Calculated properties

Compound & Case & Method & Remark & Monolayer thickness (from the uncoated surface's top atom to the molecules', not counting H) [Å] \\
\hline
pristine α-Al₂O₃(0001) & ordered monolayer of the thiol C11H24OS (R-SH → RS* + H*, R = 11-hydroxyundecyl, H* on a surface anion), 2.56 molecules per nm², 1 per cell & rev-vdW-DF2 & this kind of calculation missed its lab check & 8.2 \\